First-principles data

Compound & Case & Method & Remark & Result \\
\hline
H-covered AlN(0001) with a 2×2 N-adatom reconstruction & neutral Sc atom on Al's site, cell cross-section 1.00 nm² parallel to the surface & r2SCAN+rVV10 & this method missed its lab check & segregation energy from the fifth atomic layer to the top atomic layer (a covered site) (negative if favourable) 0.33 eV; segregation energy from the fifth atomic layer to the top atomic layer (a site that bears an adatom) (negative if favourable) -1.13 eV; segregation energy E_seg in the third atomic layer relative to the fifth (negative if favourable) -0.95 eV \\
H-covered GaN(0001) & neutral Sc atom on Ga's site, H on three top atoms in four, 1.05 nm² cell & HSE06-D3(BJ)//r2SCAN+rVV10 & r2SCAN+rVV10 missed its lab check & segregation energy from the fifth atomic layer to the top atomic layer (a covered site) (negative if favourable) 0.86 eV; segregation energy from the fifth atomic layer to the top atomic layer (a threefold site) (negative if favourable) -0.22 eV; segregation energy E_seg in the third atomic layer relative to the fifth (negative if favourable) 0.07 eV \\